Task: estimate the HSE06 hybrid DFT result for a C dangling bond (backed by three Si) near the interface of nitrided SiO2 on the polar faces of 4H-SiC (1.0 Å into the 4H-SiC from interface 2, the C face, (000-1), of 4H-SiC against nitrided SiO2) (remark: one site in one model; this method failed its lab check).
Answer: fixed-geometry 0 → -1 level above the valence-band edge of 4H-SiC 2.37 eV, reorganization energy in the final charge state, q = 0 → -1 0.66 eV, fixed-geometry -1 → 0 level above the valence-band edge of 4H-SiC 1.05 eV, reorganization energy in the final charge state, q = -1 → 0 0.66 eV and configuration-coordinate difference ΔQ between the 0 and -1 charge states 1.7 amu^½ Å